| compound | symmetry | system | functional | result | experiment |
|---|---|---|---|---|---|
| CrBaS2 | P4/nmm, tetragonal | - | r²SCAN+rVV10 | crystal density 4.39 g/cm^3; decomposition energy (negative if stable) 5 meV per atom; atomization energy per atom 4.70 eV atom⁻¹; Fermi-level density of states 0.08 per eV per atom | - |
| Al3PtPd2Y3 | P-62m, hexagonal | NSP calculation | r2SCAN | crystal density 7.04 g/cm^3; atomization energy per atom 5.12 eV atom⁻¹; Fermi-level density of states 0.66 per eV per atom | - |
| PtGa2I8 | C2/m | - | rev-vdW-DF2 | crystal density 5.21 g/cm^3; decomposition energy (negative if stable) 17 meV per atom | - |
| MnCuTe2 | Pca21, orthorhombic | - | r2SCAN | crystal density 5.59 g/cm^3; decomposition energy (negative if stable) 52 meV per atom; atomization energy per atom 3.20 eV atom⁻¹; Fermi-level density of states 0.41 per eV per atom | - |
| Pd3Os3W2 | P-6m2, hexagonal | - | r2SCAN | crystal density 17.69 g/cm^3; atomization energy per atom 6.56 eV atom⁻¹; Fermi-level density of states 0.71 per eV per atom | - |
| OsScSr2O6 | I4/m, tetragonal | - | r2SCAN | crystal density 6.59 g/cm^3; decomposition energy (negative if stable) -100 meV per atom; atomization energy per atom 6.07 eV atom⁻¹ | - |
| Mg4Pt3H6 | Im-3m | - | r2SCAN | crystal density 8.29 g/cm^3; decomposition energy (negative if stable) -60 meV per atom; atomization energy per atom 3.47 eV atom⁻¹; Fermi-level density of states 0.13 per eV per atom | - |
| CBr4 | I-42m, tetragonal | - | r²SCAN+rVV10 | crystal density 3.79 g/cm^3; decomposition energy (negative if stable) 215 meV per atom; atomization energy per atom 2.51 eV atom⁻¹ | CBr4 (C2/c): density 3.42 g/cm³ |